[DFT (r2SCAN)] Si substituting for Ni at the coincidence interface of NiAl(110) with bcc Ta(110), most stable site, one solute atom per 0.70 nm², matched at 2:3 surface cells, rotated by 0°, Ta strained by 0.1% and 0.1% (remark: an idealized interface, with no sites tried inside the Ta; a lower, rearranged form isn't counted): distance between the silicon solute and its closest nickel neighbor = 2.24 angstrom, distance between the silicon solute and its closest aluminum neighbor = 2.39 angstrom, distance between the silicon solute and its closest tantalum neighbor = 2.45 angstrom, Bader charge of the silicon solute = -1.68 e, Voronoi volume of the Si solute = 14.2 Å³
[ωB97M-V//ωB97X-D3(BJ)] gas-phase dissociative ionization e⁻ + MnCpF → MnCp + F⁺ + 2 e⁻ (remark: not checked against measurements): 0 K thermochemical limit for the reaction = 22.99 eV
[scalar-relativistic r2SCAN] pair of neutral Be and Ca atoms in vacuum, lowest electronic state located, positive if the negative end points away from Ca: electric dipole moment at an internuclear distance of 0.07 Å = 2.11 D, electric dipole moment at an internuclear distance of 0.1 Å = 2.07 D, electric dipole moment at an internuclear distance of 0.125 Å = 2.03 D, electric dipole moment at an internuclear distance of 0.15 Å = 1.44 D, electric dipole moment at an internuclear distance of 0.2 Å = 1.21 D, electric dipole moment at an internuclear distance of 0.25 Å = 1.07 D
[harmonic transition-state theory on rev-vdW-DF2] reaction 2 NH2* → NH3* + NH* on N-terminated ε-TaN(10-11) (remark: this method missed its lab check on barriers): log10 of the forward rate coefficient in s⁻¹ per surface site at 200 °C, for unit coverages of the reactants = 0.3, log10 of the forward rate coefficient in s⁻¹ per surface site at 300 °C, for unit coverages of the reactants = 2.5, log10 of the forward rate coefficient in s⁻¹ per surface site at 400 °C, for unit coverages of the reactants = 4.0, log10 of the site-normalized backward rate constant in s⁻¹ at unit coverages, 300 °C = 6.5
[optB88-vdW//rev-vdW-DF2] the reaction TiCl4* + SiH3* → TiCl3* + SiH3Cl* on Si-terminated C49-TiSi2(021) (axes a < c < b) (remark: the same calculation in rev-vdW-DF2 missed its lab check; a lower minimum lies just before the saddle; DFT didn't follow the whole path): E_a relative to separately adsorbed reactants = 0.86 eV
[transition-state theory on r2SCAN+rVV10] amorphous SiO2 with 4.1×10¹⁴ OH/cm², bis(acetylacetonato)dicarbonylruthenium adsorbed, 1.45 nm² supercell, gas pressure 10 Pa (remark: not checked against measurements; one patch of a glass that a learned potential made; the slab has a lower form): log10(θ) at adsorption-desorption equilibrium for the intact molecule, 250 °C, reactions ignored = -4.5
[r2SCAN+rVV10] clean (0001) face of α-phase Al2O3, band of the antisymmetric N-C stretch of CH3 bonded to N (mixed with the skeletal bend at Al bonded to N and three O; one mode per cell) at the reacting site after the step SiMe3(NMe2) → SiMe3* + NMe2*, cell covering 1.4 square nanometres (remark: not checked against measurements; the product may have lower forms): infrared band strength per cell for out-of-plane polarisation = 0.0 km/mol
[ωB97X-D3(BJ)] gaseous AlCl3(AsH3)⁻, doublet, anion of: (arsine)trichloroaluminium: zero-point energy = 0.677 eV, lowest harmonic vibrational frequency = 63 cm⁻¹, highest harmonic frequency ω_max = 2269 cm⁻¹